{"formula": "Pt5GeP", "sg": "P4/mmm", "case": "(001) surface plane", "xc": "r2SCAN meta-GGA", "work function [eV]": 5.70}
{"formula": "TiNbN2 (titanium niobium nitride)", "sg": "P4/mmm", "case": "(110) surface plane", "xc": "r2SCAN+rVV10", "work function [eV]": 2.99}
{"formula": "AgCuSe2", "sg": "P21/c", "case": "(102) surface", "xc": "r2SCAN meta-GGA", "work function [eV]": 5.40}
{"formula": "Y2CdGe2 (yttrium cadmium germanide)", "sg": "P4/mbm", "case": "(210) surface plane", "xc": "r2SCAN meta-GGA", "work function [eV]": 4.07}
{"formula": "Ti3CN2", "sg": "Immm", "case": "(010) surface", "xc": "r2SCAN meta-GGA", "work function [eV]": 3.11}
{"formula": "V6CoRh", "sg": "Pm-3", "case": "(110) surface", "xc": "r2SCAN meta-GGA", "work function [eV]": 4.15}
{"formula": "Ba7In3O2", "sg": "Cmmm", "case": "(010) surface", "xc": "r2SCAN meta-GGA", "work function [eV]": 2.51}
{"formula": "Rh5Ge3 (rhodium germanide)", "sg": "Pbam", "case": "(101) surface plane", "xc": "r2SCAN meta-GGA", "work function [eV]": 4.51}
{"formula": "DyMg2Cu9 intermetallic", "sg": "P63/mmc", "case": "(0001) surface plane", "xc": "r2SCAN meta-GGA", "work function [eV]": 3.56}
{"formula": "MoSi", "sg": "P4/nmm", "case": "(001) surface", "xc": "r2SCAN meta-GGA", "work function [eV]": 4.33}
{"formula": "Co2NbGa intermetallic", "sg": "P4/mmm", "case": "(101) surface plane", "xc": "r2SCAN+rVV10", "work function [eV]": 3.94}
{"formula": "Y4HgSe2", "sg": "Cmcm", "case": "(023) surface", "xc": "r2SCAN+rVV10", "work function [eV]": 3.24}
{"formula": "Ta2Si (ditantalum silicide)", "sg": "I4/mcm", "case": "(111) surface plane", "xc": "r2SCAN meta-GGA", "work function [eV]": 4.12}
{"formula": "LiTi2S4 (lithium titanium sulfide)", "sg": "C2/m", "case": "(40-1) surface plane", "xc": "r2SCAN meta-GGA", "work function [eV]": 5.26}
{"formula": "Ho6Ni2Ga intermetallic", "sg": "Immm", "case": "(011) surface plane, spin polarisation off", "xc": "r2SCAN meta-GGA", "work function [eV]": 3.22}
{"formula": "NbSi", "sg": "Immm", "case": "(121) surface", "xc": "r2SCAN meta-GGA", "work function [eV]": 4.17}